Calculated properties

| formula | case | functional | result |
|---|---|---|---|
| gaseous Ru(allyl)(CO)3⁺ | singlet, cation of: (allyl)tricarbonylruthenium | ωB97X-D3(BJ) | stockholder (Hirshfeld) charge on Ru 0.46 e; q_Hirshfeld(allyl) 0.19 e; minimum Hirshfeld charge on a single CO ligand 0.11 e; highest Hirshfeld charge on any carbonyl ligand 0.12 e |
| gaseous Ru(CO)3(tBu-dad)⁻ | doublet, anion of: tricarbonyl(1,4-di-tert-butyl-1,4-diazabutadiene)ruthenium | ωB97X-D3(BJ) | stockholder (Hirshfeld) charge on Ru 0.26 e; minimum Hirshfeld charge on a single CO ligand -0.26 e; highest Hirshfeld charge on any carbonyl ligand -0.20 e; Hirshfeld charge on the 1,4-di-tert-butyl-1,4-diazabutadiene ligand -0.52 e; net Hirshfeld spin population at the Ru site 0.03; lowest integrated Hirshfeld spin density on a single carbonyl ligand -0.01 |
| gaseous Ru(acac)2 | name: bis(acetylacetonato)ruthenium | ωB97X-D3(BJ) | stockholder (Hirshfeld) charge on Ru 0.45 e; Hirshfeld charge on each acetylacetonato ligand -0.23 e; net Hirshfeld spin population at the Ru site 1.84; Hirshfeld spin population on each acetylacetonato ligand 0.08 |
| gaseous Ru(CO)(NH3)⁻ | doublet, anion of: ammine(carbonyl)ruthenium | ωB97X-D3(BJ) | stockholder (Hirshfeld) charge on Ru -0.48 e; total Hirshfeld charge of the carbon monoxide ligand -0.51 e; ammine ligand charge (Hirshfeld) -0.01 e; net Hirshfeld spin population at the Ru site 1.19; Hirshfeld spin density on the CO ligand -0.08; Hirshfeld spin population of the ammine ligand -0.12 |